Computed values

hafnon (HfSiO4), K_{Si} by HSE06 (remark: the host's gap may be too narrow) => (+2/+3) defect level above the top of the valence band 0.89 eV, (+2/+3) defect level below the bottom of the conduction band 6.36 eV, (+1/+2) defect level above the top of the valence band 1.35 eV, (+1/+2) defect level below the bottom of the conduction band 5.90 eV, (-3/-1) defect level above the top of the valence band 3.28 eV, (-3/-1) defect level below the bottom of the conduction band 3.97 eV
monoclinic ZrO2 in #14, Y_{Zr}, net spin 2 μB at charge +1 and 1 μB at charge 0, in a metastable form at charge 0 by HSE06 (remark: the same atoms are lower as another defect; the host itself traps this carrier about as well) => (0/+1) defect level above the top of the valence band 0.44 eV, (0/+1) defect level below the bottom of the conduction band 4.85 eV
ZnO, Au_{Zn}, net spin 1 μB at charge +2 and 0 μB at charge +1 by r²SCAN (remark: one charge would lose its carrier to a band; depends on the cell's size; this method missed its lab check) => (+1/+2) defect level above the top of the valence band -0.41 eV, (+1/+2) defect level below the bottom of the conduction band 1.66 eV
rutile TiO2 in P42/mnm, Fe on Ti's site, net spin 3 μB at charge +1 and 4 μB at charge 0 by HSE06 (remark: one charge is never the lowest (negative U); the spin is unsure; depends on the cell's size; the host itself traps this carrier about as well) => (0/+1) defect level above the top of the valence band 0.37 eV, (0/+1) defect level below the bottom of the conduction band 3.05 eV
cubic SrTiO3, Ar_{i} by HSE06 (remark: the carriers may be the host's own; a lower state may be missing; the guest may have taken a host atom's site; the host's gap is unsure; this method missed its lab check) => (0/+2) defect level above the top of the valence band 1.97 eV, (0/+2) defect level below the bottom of the conduction band 1.36 eV
orthorhombic PbZrO3, K_{Pb}, on the 4h site with 8 O neighbours at a mean 2.73 Å by DD-RSH-CAM (remark: this method missed its lab check) => (-1/+1) defect level above the top of the valence band 0.60 eV, (-1/+1) defect level below the bottom of the conduction band 3.83 eV
o-HfO2 in #29, C_{O}–Sc_{Hf} pair, in its lowest form at each charge by HSE06 (remark: not checked against measurements) => (-1/+2) defect level above the top of the valence band 3.33 eV, pressure derivative of the (+2/-1) level position above the valence-band maximum 4 meV/GPa, pressure coefficient of EC − ε(+2/-1) 4 meV/GPa
ZnTe, Ge_{Zn}, in its lowest form at each charge by DD-r²SCAN (remark: not checked against measurements) => (0/+1) defect level above the top of the valence band 0.93 eV, pressure derivative of the (+1/0) level position above the valence-band maximum 19 meV/GPa, pressure coefficient of EC − ε(+1/0) 86 meV/GPa
MgZnSe2 in #115, Ge_{Mg}, an ordered alloy by r²SCAN+rVV10 with HSE06 band edges (remark: the host's gap may be too narrow) => (+1/+2) defect level above the top of the valence band 1.25 eV, (+1/+2) defect level below the bottom of the conduction band 1.69 eV, (0/+1) defect level above the top of the valence band 1.57 eV, (0/+1) defect level below the bottom of the conduction band 1.37 eV
3R-MoS2 in #160, Au_{Mo} by HSE06 (remark: spin-orbit coupling matters here, and is left out; less sure for a partly filled d or f shell; a charge may not be stable) => (0/+1) defect level above the top of the valence band 0.01 eV, (0/+1) defect level below the bottom of the conduction band 1.29 eV, (-2/-1) defect level above the top of the valence band 1.10 eV, (-2/-1) defect level below the bottom of the conduction band 0.20 eV
corundum (Al2O3), Hf_{Al}–La_{Al} pair, in its lowest form at each charge by DD-r²SCAN (remark: not checked against measurements) => (0/+1) defect level above the top of the valence band 7.78 eV, pressure derivative of the (+1/0) level position above the valence-band maximum 11 meV/GPa, pressure coefficient of EC − ε(+1/0) 39 meV/GPa
Si, Ge_{Si}–C_{i} pair, net spin 1 μB at charge +1 and 0 μB at charge 0 by r²SCAN (remark: this method missed its lab check) => (0/+1) defect level above the top of the valence band 0.13 eV, (0/+1) defect level below the bottom of the conduction band 0.65 eV
HfZrO4 in #7, Ga_{Hf}–N_{O} pair, an ordered alloy, in its lowest form at each charge by r²SCAN (remark: its two charges lie on unlike sites or axes; not checked against measurements) => (+1/+2) defect level above the top of the valence band 1.08 eV, pressure derivative of the (+2/+1) level position above the valence-band maximum 2 meV/GPa, pressure coefficient of EC − ε(+2/+1) 11 meV/GPa
ferroelectric LiTaO3 in #161, Fe_{i} by r²SCAN with HSE06 band edges (remark: a lower state may be missing; less sure for a partly filled d or f shell; a charge may not be stable; the host's gap is unsure) => (-2/0) defect level above the top of the valence band 5.20 eV, (-2/0) defect level below the bottom of the conduction band 0.24 eV
cubic CaF2, V_{F}, net spin 0 μB at charge +1 and 1 μB at charge 0 by DD-r²SCAN => (0/+1) defect level above the top of the valence band 9.92 eV, (0/+1) defect level below the bottom of the conduction band 2.84 eV
Al4Sb3As in P-43m, Mg on Al's site, an ordered alloy by HSE06 (remark: spin-orbit coupling matters here, and is left out; may be too deep; not checked against measurements) => (-1/0) defect level above the top of the valence band 0.24 eV, (-1/0) defect level below the bottom of the conduction band 1.19 eV
alpha-quartz GeO2 in #152, Mg_{Ge}, net spin 0 μB at charge 0 and 1 μB at charge -1, in a metastable form at charge 0 by HISS (remark: it has rearranged away from the named sites; this method missed its lab check) => (-1/0) defect level above the top of the valence band 2.61 eV, (-1/0) defect level below the bottom of the conduction band 4.30 eV
CdTe, H_{Te} by G₀W₀@r²SCAN + r²SCAN+rVV10 relaxation energies (remark: spin-orbit coupling matters here, and is left out; not converged with the cell's size; not checked against measurements) => (-1/+1) defect level above the top of the valence band 1.38 eV